Crystal	Symmetry	System	Method	Remark	Substitution energy E$_{sub}$ [eV]
WSTe	-	As substituting for Te in a sheet, 1 in 12	r²SCAN+rVV10	-	0.81
wurtz-kesterite Li$_{2}$CoSnS$_{4}$	-	Bi$_{\mathrm{Co}}$ center, 1 in 4	vdW-DF2	doubtful: it includes the strain energy of another functional's geometry	1.01
stannite SnHgCu2Te4	-	iron-on-copper substitution (FeCu), 1 out of 8	DFT (PBEsol)	-	0.92
Ga$_{4}$As$_{3}$Bi	P$\bar{4}$3m	Sn$_{\mathrm{Bi}}$ center, 1 in 4	r²SCAN+SOC	doubtful	0.24
Cu$_{4}$GaP$_{10}$	R3m	Ag$_{\mathrm{Cu}}$ center (6-fold site), 1 in 8	HSE06 hybrid DFT	doubtful: it includes the strain energy of another functional's geometry	0.19
Ba$_{2}$Pd$_{6}$CuP	R$\bar{3}$m	Zn$_{\mathrm{Cu}}$ center, 1 in 4	HSE06 hybrid DFT	-	-0.69
BaZn2AlSn	I4mm	Ga substituting for Al, 1 in 5	HSE06 hybrid DFT	-	-0.28
Na2In2GeSe6	Cc	Sb substituting for Ge, 1 in 4	MACE-MPA-0+D3(BJ) (machine-learned potential)	-	0.93
Ba$_{3}$Zr$_{2}$PbO$_{9}$	P$\bar{3}$m1	Sc$_{\mathrm{Zr}}$ center, 1 in 6	r²SCAN+rVV10	-	2.79
Cr$_{4}$NiGaS$_{8}$	I$\bar{4}$m2	Se$_{\mathrm{S}}$ center (next to 3 Cr and 1 Ni), 1 in 16	DFT (PBEsol)	-	0.52
Rb2NaAsF6	Fm-3m	Cd substituting for Na, 1 in 4	DFT-LDA	doubtful: it includes the strain energy of another functional's geometry	4.42
MnRh$_{5}$Se$_{8}$	I$\bar{4}$m2	S$_{\mathrm{Se}}$ center (next to 4 Rh), 1 in 16	r2SCAN meta-GGA	doubtful	-0.12